First-principles data

Compound  Space group  System  Method  Remark  Result
(110) facet of NiF2  -  reaction Ni(py)* + pyridine(g) → Ni(py)2* (py = pyridine) at a top Ni atom (originally bonded to 5 F), A = 1.20 nm² per surface cell  HSE06-D3(BJ)//r2SCAN+rVV10  not checked against measurements; a state may be metastable  ΔE_uptake of the ligand -0.37 eV
hexagonal vanadium disilicide (VSi2)  P6222  random distribution of silicon vacancies, defect concentration 5% on the Si sublattice, 3.2 per 100 sites overall, FM starting configuration  DFT-PBEsol  -  approx. V share of PDOS(EF) 93 %; approx. Si share of PDOS(EF) 7 %
gaseous iPrCp  -  name: isopropylcyclopentadienyl radical  G0W0@ωB97X-D3(BJ)//ωB97X-D3(BJ)  not checked against measurements  binding energy of the occupied level numbered 7 from the HOMO, degenerate sets counted once 12.5 eV; binding energy of the occupied level numbered 8 from the HOMO, degenerate sets counted once 12.9 eV; binding energy of the occupied level numbered 9 from the HOMO, degenerate sets counted once 13.1 eV; binding energy of the occupied level numbered 10 from the HOMO, degenerate sets counted once 13.2 eV; binding energy of the occupied level numbered 11 from the HOMO, degenerate sets counted once 13.8 eV; binding energy of the occupied level numbered 12 from the HOMO, degenerate sets counted once 14.5 eV
In-Ga-O in the amorphous phase (In:Ga at. ratio 3:1)  -  Ga atom (bonded to 4 O at 1.82 to 1.87 Å), pristine structure from quench run 6  HSE06 on r2SCAN geometries  such values missed their lab check; a learned potential made the glass  NQCC C_Q for Ga-71 -6.3 MHz
amorphous Ga-Zn oxide (Ga:Zn = 1:2)  -  O atom (bonded to 1 Ga and 3 Zn; 3.06 Å from the defect) at an O vacancy (charge +2; the missing O was bonded to 1 Ga and 2 Zn; nearest metals Zn at 1.7 Å, Ga at 2.6 Å, Zn at 3.1 Å, Zn at 3.2 Å and Ga at 3.3 Å)  DFT-r2SCAN  not checked against measurements; a learned potential made the glass; without the cell's charged background, about 0.2 eV higher per unit of positive charge; with the core hole its sign may differ  O 1s binding energy shift without final-state effects, relative to the O average in the defect-free film 0.31 eV; change in the atom's initial-state O 1s binding energy on introducing the defect -0.08 eV
wurtzite GaN  P63mc  In on Ga's site next to Mn on Ga's site, charge +2, spin 1, about C1 symmetry, nucleus: Ga with 4 N at 1.92 to 2.05 Å, 3.19 Å from the atom with the most spin  DFT-HSE06  -  ⁶⁹Ga quadrupole coupling constant 32.5 MHz; EFG asymmetry parameter η 0.09; ∫(ρ↑ − ρ↓) dV over the atom's Voronoi cell 0.008 electrons; s-projected spin magnetization within the atom's PAW sphere 0.003 electrons; net p-electron spin within the atom's projector augmented-wave sphere 0.006 electrons
pristine copper (111) substrate  -  C atom (in a molecule with no bond to the surface; bonded to 2 H, N and C; one of 3 alike) of intact adsorbed NEt3, areal coverage of 1.14 per square nanometer  r2SCAN on r2SCAN+rVV10 geometries  a charge-transfer final state, so the main line may lie higher  Bader charge of C with the core hole (hole charge included) -0.76 e; increase in the adsorbate's Bader electron population with the core hole (an overestimate of the charge transfer) 0.45
amorphous mixed oxide of indium, gallium and zinc in the atomic proportions 1:4:1  -  O atom (neighbours Ga at 1.86 Å (which has 5 O), Zn at 1.96 Å (4 O), Ga at 1.98 Å (5 O), Ga at 2.22 Å (4 O); 2.44 Å from the defect) at interstitial H (charge -1; as H on metal; nearest metals Ga at 1.6 Å, Zn at 2.4 Å, Ga at 2.8 Å, Zn at 2.9 Å and Ga at 3.0 Å)  LAK on r2SCAN geometries  such values missed their lab check; a learned potential made the glass; usually not the lowest form at this charge  ¹⁷O quadrupolar coupling constant C_Q 2.70 MHz; EFG asymmetry parameter η 0.82